crystal  symmetry  case  functional  result
In5Ga2AsSb6  R3m  -  r2SCAN meta-GGA  unit-cell edge length a 4.508 Å; c-axis lattice parameter 77.39 Å; calculated density 5.556 g/cm³; mean nearest-neighbour distance 2.720 Å
TaNbWSi6  P2  -  r2SCAN meta-GGA  unit-cell edge length a 4.714 Å; b 6.524 Å; c-axis lattice parameter 4.748 Å; calculated density 8.203 g/cm³; mean nearest-neighbour distance 2.547 Å; β (conventional cell) 119.8 °
LaSnSbO6  P312  -  r2SCAN meta-GGA  unit-cell edge length a 5.343 Å; c-axis lattice parameter 5.207 Å; calculated density 6.131 g/cm³; mean nearest-neighbour distance 2.054 Å
Y2SiMoO8  I-4  biaxially strained by +2.4% in the (001) plane  r2SCAN meta-GGA  unit-cell edge length a 5.153 Å; c-axis lattice parameter 10.80 Å; calculated density 4.979 g/cm³; mean nearest-neighbour distance 1.829 Å; smallest first-neighbour distance of molybdenum 1.784 Å; maximum distance from Mo to its first-shell neighbors 1.784 Å
NdInOSe2  P4/nmm  3 GPa  DFT (PBEsol)  unit-cell edge length a 3.947 Å; c-axis lattice parameter 12.94 Å; calculated density 7.131 g/cm³; mean nearest-neighbour distance 2.476 Å; smallest first-neighbour distance of oxygen 2.296 Å; maximum distance from O to its first-shell neighbors 2.296 Å
ScZrRhCu  F-43m  at 12 GPa  r2SCAN meta-GGA  unit-cell edge length a 6.342 Å; calculated density 7.882 g/cm³; mean nearest-neighbour distance 2.746 Å; smallest first-neighbour distance of zirconium 2.746 Å; maximum distance from Zr to its first-shell neighbors 2.746 Å; relative volume change -7.264 %
GaAl2P2Sb  I-4m2  -1.2% [001] uniaxial strain  r2SCAN meta-GGA  unit-cell edge length a 4.042 Å; c-axis lattice parameter 16.93 Å; calculated density 3.690 g/cm³; mean nearest-neighbour distance 2.433 Å; smallest first-neighbour distance of antimony 2.600 Å; maximum distance from Sb to its first-shell neighbors 2.600 Å
Nb4ZnC2P  P-6m2  -  r2SCAN meta-GGA  unit-cell edge length a 3.238 Å; c-axis lattice parameter 12.44 Å; calculated density 7.232 g/cm³; mean nearest-neighbour distance 2.320 Å
Hf4Au4InGa3  P-43m  3 GPa  HSE06 hybrid DFT  unit-cell edge length a 6.241 Å; calculated density 12.47 g/cm³; mean nearest-neighbour distance 2.688 Å; smallest first-neighbour distance of gallium 2.688 Å; maximum distance from Ga to its first-shell neighbors 2.688 Å; relative volume change -2.149 %
Ta2NbWRu2  Cmmm  +3% uniaxial strain along [001]  r2SCAN meta-GGA  unit-cell edge length a 4.415 Å; b 13.44 Å; c-axis lattice parameter 3.283 Å; calculated density 14.34 g/cm³; mean nearest-neighbour distance 2.749 Å; smallest first-neighbour distance of ruthenium 2.747 Å
Ga3BP4  R3m  +1% uniaxial strain along [0001]  r2SCAN meta-GGA  unit-cell edge length a 3.699 Å; c-axis lattice parameter 36.91 Å; calculated density 3.917 g/cm³; mean nearest-neighbour distance 2.214 Å; smallest first-neighbour distance of gallium 2.309 Å; maximum distance from Ga to its first-shell neighbors 2.369 Å
SrSn2  P-3m1  -  DFT (PBEsol)  unit-cell edge length a 4.567 Å; c-axis lattice parameter 5.302 Å; calculated density 5.635 g/cm³; mean nearest-neighbour distance 3.048 Å